| Compound | Symmetry | Case | Functional | Remark | Result |
|---|---|---|---|---|---|
| amorphous InGaZnO4 | - | O atom (neighbours Ga at 1.83 Å (which has 4 O), In at 2.12 Å (5 O), In at 2.15 Å (5 O); 4.0 Å from the defect) at an O vacancy holding one H (charge +1; as H on metal; the missing O was bonded to 3 In; nearest metals In at 2.0 Å, In at 2.1 Å, In at 2.3 Å, Zn at 3.1 Å and In at 3.1 Å) | HSE06 on r2SCAN geometries | such values missed their lab check; a learned potential made the glass | oxygen-17 quadrupolar coupling C_Q 5.37 MHz; asymmetry ηQ of the quadrupole coupling tensor 0.59 |
| polar orthorhombic ZrO2 (space group 29) with a cation-site Ge fraction of 6.25% | - | (111) film, +1% biaxial strain, one Zr30Ge2O64 SQS | r2SCAN+rVV10 | - | V per cation 34.13 Å³; mean polar displacement of the anions from their fluorite sites 0.222 Å; σin-plane, mean (+ tensile, − compressive) 2.3 GPa |
| monoclinic (P21/c) ZrO2 with Ti on 12.5% of the cation sites | - | clamped to the polar phase's (001) plane at +2% biaxial strain, in its own lowest orientation, one quasi-random Zr28Ti4O64 cell | DFT-PBEsol | not checked against measurements | direction-averaged clamped-strain static permittivity 22.6; out-of-plane static dielectric constant at constant strain, long and twofold axes lying in the film plane 26.4; ε∞ (mean) 5.52; ε_min^S (static, smallest principal value) 18.1; intermediate principal clamped static permittivity ε^S 23.0; highest principal static relative permittivity at constant strain 26.5 |
| monoclinic (P21/c) HfO2 with Al on 12.5% of the cation sites and Nb on 12.5% of the cation sites | - | stress-free, one quasi-random Hf24Al4Nb4O64 cell | DFT-PBEsol | not checked against measurements | min(apc, bpc, cpc) 5.035 Å; intermediate pseudocubic lattice parameter 5.074 Å; largest pseudocubic lattice parameter 5.266 Å |
| gaseous SiMe3(acac) | - | acac: acetylacetonato | PBE0-D3(BJ) | - | molecular dipole moment 4.29 D; E_HOMO -6.84 eV; calculated E_gap (HOMO-LUMO) 5.85 eV; zero point energy 587.0 kJ mol⁻¹; standard molar entropy at 298 K 519 J/(mol K); strongest infrared absorption peak, harmonic wavenumber 1650 1/cm |
| zinc blende GaAs | F-43m | point defect V_As, spin magnetic moments of 0 and 1 μB in charge states +1 and 0, respectively | DFT-r2SCAN | one charge is never the lowest (negative U); such values missed their lab check | E(q = +1, Req of q = 0) − E(q = +1, Req of q = +1) 0.35 eV; electron–phonon coupling strength (Huang–Rhys factor) in charge state +1, from the geometry of charge state 0 31; effective phonon frequency ħΩ for charge state +1 in the +1/0 configuration coordinate diagram 11 meV; E(q = 0, Req of q = +1) − E(q = 0, Req of q = 0) 0.45 eV; electron–phonon coupling strength (Huang–Rhys factor) in charge state 0, from the geometry of charge state +1 37; effective phonon frequency ħΩ for charge state 0 in the +1/0 configuration coordinate diagram 12 meV |
| a-Si3N4 surface bearing 4.3 NH2 groups and 4.3 NH groups per nm² | - | reaction Ru(tmm)(CO)3 → Ru(tmm)(CO)2* + CO (Ru(tmm)(CO)3 = tricarbonyl(trimethylenemethane)ruthenium) at a full inhibitor layer of butylamine (bound by BuNH2 → C4H11N*; 1.7 per nm²), less one molecule per cell,, A = 1.16 nm², P = 10 Pa | transition-state theory on optB88-vdW//r2SCAN+rVV10 | not checked against measurements; its edge-sharing tetrahedra may be unusually reactive; one patch of a glass that a learned potential made; other bonds change too; the slab has a lower form; with estimated vibrations | −kB d ln k_des/d(1/T) of the gaseous product at 250 °C 0.22 eV; log10[k_des(product) (s⁻¹)] at 250 °C 12.1 |
| (11-20)-oriented α-AlF3 | - | reaction Al* + F* + SiH4(g) → AlH* + SiH3F(g) at a top Al atom (originally bonded to 5 F), surface unit cell of 1.39 nm² | ωB97M-V//r2SCAN+rVV10 | not checked against measurements | reaction energy of the ligand uptake step 0.54 eV |
| gaseous GaH2(NH2) | - | name: amidodihydridogallium | CCSD(T)//ωB97X-D3(BJ) | - | IP_vert 9.83 eV |
| Ru replacing Al at the coincidence heterointerface of RuAl(110) and the Ti-terminated (111) face of TiN | - | antisite areal density 1/1.64 nm⁻², 13:21 coincidence-site supercell, twisted by 11.3°, with 1.7% and -1.2% strain on TiN | DFT-r2SCAN | not checked against measurements; an idealized interface, with no sites tried inside the TiN; the conductor would break within itself first | E_seg,FS (antisite, bulk RuAl substitutional site to RuAl fracture surface, negative if bound) -0.15 eV |
| a-Al2O3/a-SiO2 interface with a nearby oxygen vacancy | - | 5.2 Å into the amorphous Al2O3 from interface 1, total charge +1, reaction: H in the O vacancy → the vacancy + H on a nearby anion | DFT-r2SCAN | one path at one site in one model; the products have a lower arrangement; only H's modes are counted, with one too many at the saddle; not checked against measurements | zero-point energy correction to the forward activation energy, with hydrogen 0.068 eV; ZPE correction to Ea,fwd with D in place of H 0.048 eV; zero-point vibrational energy correction to the reverse activation barrier, ordinary hydrogen (¹H) -0.042 eV; ZPE correction to the reverse activation energy (D) -0.030 eV; ΔZPE of reaction for H 0.111 eV; ZPE correction to the reaction energy (D) 0.078 eV |
| substitutional Cu on Si sites at the (114)[1-10] symmetric tilt grain boundary of C11b-WSi2 | - | X_Si substitutional at the GB, distance to GB plane 0.2 Å, one X atom per 0.82 nm² | DFT-r2SCAN | not checked against measurements | impurity segregation energy with respect to a substitutional lattice site in bulk WSi2 (negative if bound) -1.28 eV |
| Ru(0001) (clean surface) | - | reaction HfCp(NMe2)3 → C11H22HfN3* + H* (by C-H scission; HfCp(NMe2)3 = (cyclopentadienyl)tris(dimethylamido)hafnium) at a full inhibitor layer of acetic acid (bound by AcOH → C2H3O2* + ½ H2; 7.6 per nm²), 1.57 nm² surface unit cell | rev-vdW-DF2//r2SCAN+rVV10 | not checked against measurements; from a constrained structure, not a true saddle; the inhibitors move aside, over an unknown barrier | apparent activation energy relative to the separated reactants 4.26 eV; reaction barrier from the adsorbed state 4.75 eV; inhibitor-induced shift in transition-state energy (inhibited minus uninhibited surface, each at its best site) 6.59 eV |
| substrate-free HfO2 film with a thickness of 8 cation layers, cut parallel to the (101) plane of the polar Pca21 crystal | - | polar axis along c, 3 HF adsorbed on each surface per 36 Å² cell | r2SCAN+rVV10 | not checked against measurements; it may have no barrier to the lower form; only metastable | average bond length d_avg in cation layer 1 counted from the face on the positive side of the polarization 2.073 Å; average bond length d_avg in cation layer 2 counted from the face on the positive side of the polarization 2.115 Å; average bond length d_avg in cation layer 3 counted from the face on the positive side of the polarization 2.123 Å; average bond length d_avg in cation layer 4 counted from the face on the positive side of the polarization 2.122 Å; average bond length d_avg in cation layer 5 counted from the face on the positive side of the polarization 2.118 Å; average bond length d_avg in cation layer 6 counted from the face on the positive side of the polarization 2.104 Å |
| gaseous PdCp(OH) | - | name: (cyclopentadienyl)(hydroxo)palladium | ωB97X-D3(BJ) | a ground state's spin is unsure | ZPE 2.625 eV |
| Si(100)-(2×1) with the dangling bond of every dimer atom saturated by one H | - | F atom (bonded to Si of the surface; one of 2 alike) of reacted SF4 (split into F2S (on Si) and 2 × F (on Si)), at a coverage of 0.85/nm² | HSE06 ΔSCF on r2SCAN+rVV10 geometries | not checked against measurements; other products may be lower | F 1s core-level shift vs. the mean of the non-equivalent S-bonded F sites in gaseous SF4 -3.80 eV |
| reaction AlH3(N(CH3)3)* → AlH3* + N(CH3)3* on Al-terminated θ-CuAl2(001) precovered with 8.2 Cl per nm² | - | 1.46 nm² surface supercell | RPBE//rev-vdW-DF2 | the surface itself rearranges; no saddle, and the path may rise further | top of the proposed energy profile, referenced to the adsorbed reactant 0.81 eV |
| amorphous In-Zn-O with In:Zn = 5:1 | - | O atom (bonded to 3 In; 3.96 Å from the defect) at an O vacancy (charge +2; the missing O was bonded to 2 In and 1 Zn; nearest metals In at 1.9 Å, Zn at 2.0 Å, In at 2.2 Å, In at 3.0 Å and In at 3.2 Å) | DFT-r2SCAN | such values missed their lab check; a learned potential made the glass; the structure isn't a minimum in HSE06 | oxygen-17 quadrupolar coupling C_Q 3.58 MHz; asymmetry ηQ of the quadrupole coupling tensor 0.28 |
| clean (110)-oriented RuAl surface | - | surface Al atom (bonded to 6 Ru and 3 Al, and to Cl of the adsorbate; level with the adsorbate-free surface's top heavy atom; one of 2 alike) beside reacted GaCl3 (split into ClGa (on Ru) and 2 × Cl (on Al and Ru)), at a coverage of 1.00/nm² | PBEsol ΔSCF on r2SCAN+rVV10 geometries | its lab check passed, but had no case like this; other products may be lower | XPS chemical shift of Al 2p3/2 from the substrate component 0.64 eV |
| hydroxyl-terminated monoclinic ZrO2(-111) with 4.5 bridging OH/nm², loaded with 3.0 HF/nm² | - | surface unit cell of 1.33 nm² | r2SCAN+rVV10 | a rebuilt layer, which a real surface needn't reach | average Bader charge, before surface modification, on surface Zr atoms that receive 1 added F 2.67 e; avg. Bader partial charge, surface Zr carrying 1 added F, after modification 2.72 e; starting mean length of the surviving Zr–O back bonds at surface Zr to which 1 added F will be bonded 2.150 Å; avg. Zr-O back bond length, modified surface, intact bonds, surface Zr with 1 added F 2.180 Å |
| the reaction HfCl3* → HfCl2* + Cl* on Si-terminated HfSi(210) (axes b < c < a) | - | - | optB88-vdW//rev-vdW-DF2 | this method puts whole depositions too far uphill | energy of reaction with all species adsorbed separately 0.57 eV |
| H-occupied O vacancy in amorphous In-Zn oxide with In:Zn = 2:1 | - | q = +1, H–In = 1.98 and 2.13 Å, nearest O at 2.60 Å from H | DFT-r2SCAN | a learned potential made the glass; this method's wavenumbers just missed their lab check | largest harmonic wavenumber of the hydrogen vibrations 1174 1/cm; Bader charge of the hydrogen atom -0.50 e |
| gaseous Mn(OH)2⁻ | - | quintet, anion of: dihydroxomanganese | ωB97X-D3(BJ) | - | manganese–oxygen distance (centre to ligand) 1.886 Å; O–Mn–O angle 168 deg |
| gas-phase reaction cyclo[C(CH3)(SiI3)CHCHCHCH] → cyclo[CHCHCHCHCI(CH3)] + SiI2 | - | - | PBE0-D3(BJ) | not checked against measurements | molar enthalpy of reaction at 298 K 284.2 kJ mol⁻¹; entropy change on reaction at a temperature of 298 K and a pressure of 1 bar 190 J/(mol K) |
| gas-phase reaction In(dmamp)3 → In(dmamp)2 + dmamp | - | dmamp: 1-dimethylamino-2-methyl-2-propoxo | a collision-limit estimate on ωB97M(2)//PBE0-D3(BJ) | not checked against measurements | log10 of an upper bound on the high-pressure rate constant in s⁻¹ at 200 °C -17.6; log10 of an upper bound on the high-pressure rate constant in s⁻¹ at 300 °C -10.5; log10 of an upper bound on the high-pressure rate constant in s⁻¹ at 400 °C -5.6 |
| wurtzite GaN | P63mc | P on N's site next to a vacancy of N, charge 0, spin 1/2, about Cs symmetry, nucleus: Ga with 4 N at 1.94 to 1.95 Å, 3.2 Å from the atom with the most spin, mean of 2 alike | r2SCAN on HSE06 geometries | the isotropic part lacks core polarization; in a test radical the isotropic part was over 25% off the all-electron value | isotropic hf interaction constant a of ⁶⁹Ga 49.8 MHz; Ga-69 dipolar hyperfine constant A_dip (A∥ = A_iso + 2A_dip) 2.29 MHz |
| Ti-doped t-Hf0.5Zr0.5O2 (P42/nmc, 6.25% Ti on cation sites) | - | coherent with the (111) plane of the polar phase at +2% biaxial strain, in its own most stable orientation, one SQS supercell (Hf15Zr15Ti2O64) | DFT-PBEsol | the same calculation in r2SCAN+rVV10 missed its lab check; the tetragonal cell is distorted, and is tetragonal only on average | ΔE vs. polar Pca21 film 16.6 meV per formula unit |
| OH-terminated α-cristobalite SiO2(101) bearing 4.9 single Si–OH groups per square nanometer | - | O atom (in C3H11HfO6Ti; bonded to C, Ti and Hf) of the adsorbed product of the step Hf-O-H* + Ti(OMe)4 → Hf-O-Ti(OMe)3* + MeOH (earlier: HfCl4 binds at O-H and loses Cl as HCl, then H2O replaces the grafted group's Cl with OH, releasing HCl (three times)), at a coverage of 0.61/nm² | HSE06 ΔSCF on r2SCAN+rVV10 geometries | its lab check passed, but had no case like this; the product may have lower forms | O 1s core-electron binding energy (CEBE) from the adsorbate-free substrate's vacuum level on a scale anchored to one measured line 538.12 eV; XPS chemical shift of O 1s from the substrate component 0.17 eV |
| amorphous In-Ga-Zn oxide (In:Ga:Zn = 2:1:1) | - | Zn atom (bonded to 4 O; 3.86 Å from the defect) at interstitial H (charge -1; as H on metal; nearest metals Zn at 1.7 Å, Zn at 1.8 Å, In at 2.1 Å, In at 3.1 Å and In at 3.3 Å) | DFT-r2SCAN | such values missed their lab check; a learned potential made the glass; usually not the lowest form at this charge | QCC C_Q for Zn-67 30.7 MHz; asymmetry ηQ of the quadrupole coupling tensor 0.35 |
| polar orthorhombic (Pca21) ZrO2 with La on 6.25% of the cation sites and Nb on 6.25% of the cation sites | - | zero stress, single Zr28La2Nb2O64 SQS cell, homogeneous polarization switching with polar and spacer layers interchanged | HSE06 on r2SCAN+rVV10 geometries | not checked against measurements | energy barrier for polarization reversal 24.0 meV per formula unit |
| gas-phase dissociative ionization e⁻ + Mo(PMe3) → Mo⁺ + PMe3 + 2 e⁻ | - | - | ωB97M-V//ωB97X-D3(BJ) | not checked against measurements; a ground state's spin is unsure | thermochemical threshold at 0 K 7.30 eV |
| gaseous TeMe(SMe)⁻ | - | doublet, anion of: (methanethiolato)(methyl)tellurium | ωB97X-D3(BJ) | - | Hirshfeld charge of the tellurium atom -0.32 e; Hirshfeld partial charge on the methyl (Me) ligand -0.17 e; Hirshfeld charge on the methanethiolato ligand -0.52 e; unpaired spin population on tellurium from Hirshfeld analysis 0.57; Hirshfeld spin population on the methyl ligand 0.03; Hirshfeld spin population on the methanethiolato ligand 0.40 |